HSE06 run on SnMg3Cs2As4 [Cm] finished: calculated minimum direct band gap = 0.35 eV, calculated band gap including spin-orbit coupling = 0.28 eV, calculated min. direct gap (incl. SOC) = 0.28 eV
r2SCAN run on FePd9Au2 [P4/mmm] finished: electronic DOS at the Fermi energy = 0.89 per eV per atom
r2SCAN run on Ag4Pd3Y2 [C2/m] finished: unscreened intraband plasma energy = 4.35 eV, lowest unscreened intraband plasma energy over electric-field directions = 4.06 eV, lowest plasmon energy = 9.35 eV, fraction of incident sunlight absorbed by an opaque specimen = 45 %, luminous transmittance of a 10 nm thick film = 34 %, energy width ΔE of the hyperbolic window = 0.00 eV
r2SCAN + SOC run on TlCs5F6 [C2/m] finished: energy separation of the spin-split valence bands = 0.00 meV, spin-splitting parameter α of the valence band = 0.00 eV Å, spin-orbit-induced spin splitting in the conduction band = 0.00 meV, CB spin-splitting coefficient α = 0.00 eV Å
r2SCAN+U run on CsCaNpCl6 [P-31c] finished: size of the Ca NMR quadrupolar coupling C_Q = 0.266 MHz, highest NQR transition frequency for Ca = 0.057 MHz, electric field gradient V_zz at Cl = -2.58 ×10²¹ V/m², η of the EFG at Cl = 0.69, size of the Cl NMR quadrupolar coupling C_Q = 5.09 MHz, highest NQR transition frequency for Cl = 2.74 MHz
r2SCAN run on AlMgSr2 [Fm-3m] finished: reflectance at 450 nm = 64 %, reflectance at 550 nm = 67 %, reflectance at 633 nm = 59 %, reflectance at 650 nm = 58 %
r2SCAN+U+rVV10 run on CuKSbBr6 [C2] finished: largest sphere-integrated spin magnetisation = 0.50 μ_B
r2SCAN+U run on BiFe6O26P6 [Pm] finished: magnetic moment per atom = 0.0 μ_B/atom
r2SCAN run on Ga3Pt4ScLa2 [P-4m2] finished: nearest-neighbour bond length d(Pt–Ga) = 2.54 Å, nearest-neighbour bond length d(Sc–Pt) = 2.69 Å, nearest-neighbour bond length d(La–Pt) = 3.25 Å
r2SCAN run on TiHfO4 [I41/a] finished: energy spacing of the two uppermost valence bands = 0.00 eV
r2SCAN run on Tc4LaGe2 [Cmmm] finished: atomic volume = 18 Å3/atom
r2SCAN+rVV10 run on MgCaTe2 [Pmmn] finished: average Bader volume of Ca = 14.4 Å^3, average Bader volume of Mg = 7.0 Å^3, average Bader volume of Te = 47.3 Å^3
r2SCAN run on Pt2RuTa [P4/mmm] finished: enthalpy of formation = -0.6 eV per atom
r2SCAN run on Ti3CTe3 [P21/m] finished: nearest-neighbour bond length d(Ti–C) = 2.08 Å, nearest-neighbour bond length d(Ti–Te) = 2.66 Å
r2SCAN run on In2Ag2Sr [I4/mmm] finished: unscreened intraband plasma energy = 5.19 eV, lowest unscreened intraband plasma energy over electric-field directions = 4.98 eV, lowest plasmon energy = 9.19 eV, plasmonic quality factor −ε_1/ε_2 at 633 nm = 0.53, fraction of incident sunlight absorbed by an opaque specimen = 33 %, luminous transmittance of a 10 nm thick film = 28 %
r2SCAN+rVV10 run on AgHgSI [P212121] finished: dE_g/dP = 16.5 meV/GPa, calculated band gap volume deformation potential = -0.44 eV, calculated dE_g^dir/d ln V = -0.44 eV, modulus of hydrostatic compression = 26.9 GPa